crystal  space group  case  functional  remark  net magnetic moment μ [μ_B/atom]
orthorhombic USeTe(110)  Pnma, no. 62  3.7 Å thick layer  PBEsol+SOC  -  0.54
Pt2NiCu3  -  (001) film, about 11 Å thick (on the ordered crystal's own axes), with Ru for the outermost Cu  HSE06 hybrid DFT  -  0.67
orthorhombic chromium palladium arsenide (CrPdAs)  Pnma, no. 62  (010) surface, 5.7 Å thick layer  HSE06 hybrid DFT  -  1.20
orthorhombic intermetallic Mg$_2$FeGa$_3$  Cmcm, no. 63  -  mTASK  -  0.39
VSe2  Cmcm  -  r2SCAN+D3(BJ)  -  0.33
monoclinic barium strontium chromium oxide (BaSrCrO$_4$)  P2$_1$/m, no. 11  (010) surface, 14.4 Å thick layer  DFT (PBEsol)  -  0.29
trigonal manganese tin fluoride (Mn$_2$SnF$_6$)  P-31m, no. 162  -  r2SCAN+rVV10  -  1.11
tetragonal intermetallic HfScMn$_4$Al$_8$  P4/mmm, no. 123  -  rVV10  -  0.51
Mn2Ni4Zn3  C2/m  -  DFT-LDA  -  0.82
Mn2Fe5Co  P3m1  (11-20) surface, 4.9 Å film  HISS  doubtful: the cells may differ in a second way, such as a distortion that only some of them made, so their differences needn't come from the stated change  2.87
tetragonal intermetallic RhCo(110)  P4/mmm, no. 123  9.2 Å thick layer  DFT (PBEsol)  -  1.11
monoclinic sodium osmium fluoride (NaOsF$_6$)  C2, no. 5  -  DFT (PBEsol)  -  0.38
orthorhombic ruthenium iron silicide (RuFeSi)  Cmcm, no. 63  (100) surface, 5.7 Å thick layer  HSE06 hybrid DFT  -  1.10
MnNiSTe  R3m  sheet, 2 layers  r2SCAN meta-GGA  doubtful  0.87
PrRu2P2  I4/mmm  -  OFR2  -  0.44
La3MnGa3Ge2  P-62m  -  HSE06 hybrid DFT  not the ground state  0.42
tetragonal barium manganese carbide (BaMn$_2$C$_2$)  I4/mmm, no. 139  (101) surface, 10.2 Å thick layer  optPBE-vdW  -  0.40
FeRh2Ge  I4/mmm  (100) surface, 7.9 Å film  r2SCAN meta-GGA  -  1.07
orthorhombic barium ytterbium nickel oxide (BaYb$_2$NiO$_5$)  Immm, no. 71  (100) surface, 7.4 Å thick layer  optPBE-vdW  doubtful: the cells may be in different spin or electronic states, so their differences needn't come from the stated change; 4f moments left out  0.00
tetragonal intermetallic CoNi$_2$Zn  P4/mmm, no. 123  -  DFT (PBEsol)  -  0.61
Sc2Co3Al  -  (10-10) film, about 9 Å thick (on the ordered crystal's own axes), with Fe for the outermost Co  HSE06 hybrid DFT  -  0.73
tetragonal intermetallic Sc$_5$Co$_4$Sn  P4/mmm, no. 123  -  HSE12s  doubtful  0.18
monoclinic KOsOBr$_4$  C2/m, no. 12  free-standing 2D crystal, 2L  rVV10  doubtful  0.00
tetragonal intermetallic VPd$_2$Cu(110)  P4/mmm, no. 123  3.8 Å thick layer  DFT (PBEsol)  -  0.36
orthorhombic intermetallic CrCo$_5$(010)  Amm2, no. 38  6.1 Å thick layer  r2SCAN meta-GGA  doubtful  1.34
CoCu2Al4  R-3m  (11-20) surface, 4.1 Å film  DFT (PBEsol)  -  0.19
rhombohedral potassium holmium sulfide (KHoS$_2$)  R-3m, no. 166  (11-20) surface, 4.0 Å thick layer  r2SCAN meta-GGA  not the ground state  1.00
intermetallic VRh$_8$  -  (100) surface slab, ≈8-Å-thick layer, film plane {110} in the underlying cubic frame, outermost Rh exchanged for Co  DFT-LDA  doubtful  0.69
monoclinic strontium iron tantalum oxide (Sr$_2$FeTaO$_6$)  P2$_1$/c, no. 14  (010) surface, 11.2 Å thick layer  r2SCAN+rVV10  not the ground state  0.50
intermetallic Mn$_3$Ga$_2$Al$_2$  -  (100) surface slab, around 8 Å in thickness, indices relative to the ordered structure's axes, outermost Al exchanged for Sn  DFT-LDA  -  1.18
CoPtCu12  R-3  -  r2SCAN meta-GGA  not the ground state  0.14
CoSi  R-3m  -  r2SCAN meta-GGA  -  0.45